First-principles data

wurtzite AlN (P63mc, no. 186), (Ca_Al–Ge_Al) defect complex, spin-1/2 center with charge -1 and roughly C1 symmetry by PBEsol on HSE06 geometries (remark: this charge is never the stable one) => sum of Al atomic spin populations 0.22 electrons, sum of Ca atomic spin populations 0.00 electrons, sum of Ge atomic spin populations 0.25 electrons, sum of N atomic spin populations 0.54 electrons
α-Al2O3 (R-3c), Sc on Al's site, charge +1, spin 1/2, about C1 symmetry by DFT-HSE06 => sum of Al atomic spin populations -0.02 electrons, sum of O atomic spin populations 1.02 electrons, sum of Sc atomic spin populations 0.00 electrons